Crystal & Symmetry & System & Method & Remark & Result \\
\hline
wurtzite AlN & P63mc & vacancy of Al next to interstitial H, charge +1, spin 3/2, about Cs symmetry, nucleus: N with 3 Al at 1.88 to 1.90 Å, with the most spin, mean of 3 alike & DD-PBE0 on HSE06 geometries & a state with opposed spins is lower; the ground state is unsure & isotropic ¹⁴N hyperfine coupling a 8.07 MHz; axial ¹⁴N hyperfine coupling b (A∥ = a + 2b) 12.5 MHz; quadrupole coupling eQVzz/h of ¹⁴N 5.77 MHz; net spin on the atom (in its Voronoi cell) 0.831 electrons \\
β-Si$_3$N$_4$ & P6$_3$/m & substitutional Ti on the Si site, charge -1, spin 1/2, about Cs symmetry, nucleus: N with 2 Si at 1.67 to 1.68 Å and 1 Ti at 1.93 Å, 1.93 Å from the atom with the most spin, mean of 2 alike & r2SCAN on HSE06 geometries & in a test radical the isotropic part was over 25% off the all-electron value & isotropic ¹⁴N hyperfine coupling a -3.16 MHz; axial ¹⁴N hyperfine coupling b (A∥ = a + 2b) -0.72 MHz \\
hexagonal GaN & - & substitutional Mn on the Ga site, charge 0, spin 2, about C3v symmetry, nucleus: N with 3 Ga at 1.92 to 1.96 Å and 1 Mn at 2.00 Å, 2.0 Å from the atom with the most spin, mean of 3 alike & DFT-HSE06 & - & isotropic ¹⁴N hyperfine coupling a 2.65 MHz; axial ¹⁴N hyperfine coupling b (A∥ = a + 2b) -0.70 MHz; quadrupole coupling eQVzz/h of ¹⁴N -1.19 MHz; field-gradient asymmetry η 0.50; net spin on the atom (in its Voronoi cell) 0.054 electrons; net s spin on the atom (in its PAW sphere) 0.003 electrons \\
N2 O1 Si2 & Cmc2$_1$ & substitutional Ge on the Si site, charge -1, spin 1/2, about C1 symmetry, nucleus: N with 2 Si at 1.70 Å and 1 Ge at 1.93 Å, 1.93 Å from the atom with the most spin & r2SCAN on HSE06 geometries & this charge is never the stable one; in a test radical the isotropic part was over 25% off the all-electron value & isotropic ¹⁴N hyperfine coupling a 12.2 MHz; axial ¹⁴N hyperfine coupling b (A∥ = a + 2b) 0.95 MHz \\